Calculations on Li₃Pd (#139) with PW91 (remark: doubtful) yield an average electron speed at the Fermi level of 6.952 10⁵ m/s.
Calculations on Ag2InSn (P-6m2) (+1.5% uniaxial strain along [0001], other dimensions held) with PBEsol (remark: doubtful) yield an average electron speed at the Fermi level of 9.368 10⁵ m/s.
Calculations on TiLi (P4/nmm) with WC (remark: doubtful) yield an average electron speed at the Fermi level of 2.489 10⁵ m/s.
Calculations on hcp nickel with LDA (remark: doubtful) yield an average electron speed at the Fermi level of 1.976 10⁵ m/s.